Q: What does r2SCAN give for Ca2Pt2AlSn3 (Cm, monoclinic)?
A: The mean interband ε2 from 800 to 2500 nm is 25.

Q: What does r2SCAN give for Zr4In2N (I4_1/amd, tetragonal)?
A: The mean interband ε2 from 800 to 2500 nm is 33.

Q: What does r2SCAN+rVV10 give for Ba3Pd2Bi3 (Cmcm, orthorhombic)?
A: The mean interband ε2 from 800 to 2500 nm is 15.

Q: What does r2SCAN give for La3CuAl3Sn2 (P-62m)?
A: The mean interband ε2 from 800 to 2500 nm is 26.

Task: estimate the r2SCAN result for La2PtGe2 (C2/m).
Answer: mean interband ε2 from 800 to 2500 nm 24

Task: estimate the r2SCAN result for CaAuSi (Imm2, orthorhombic).
Answer: mean interband ε2 from 800 to 2500 nm 15

Q: What does r2SCAN give for Pd2Pt6Ga (P4_2/mnm, tetragonal)?
A: The mean interband ε2 from 800 to 2500 nm is 59.

Task: estimate the r2SCAN result for Au2Zn (Cmcm).
Answer: mean interband ε2 from 800 to 2500 nm 38

Q: What does r2SCAN give for HfTiZn (P4/mmm)?
A: The mean interband ε2 from 800 to 2500 nm is 25.

Q: What does r2SCAN give for Sc4GaTeSe2 (P2/m, monoclinic)?
A: The mean interband ε2 from 800 to 2500 nm is 18.

Task: estimate the r2SCAN result for SnMo6Se8 Chevrel phase.
Answer: mean interband ε2 from 800 to 2500 nm 7.4

Q: What does r2SCAN give for Ti2RhPd5 (Pbam, orthorhombic)?
A: The mean interband ε2 from 800 to 2500 nm is 29.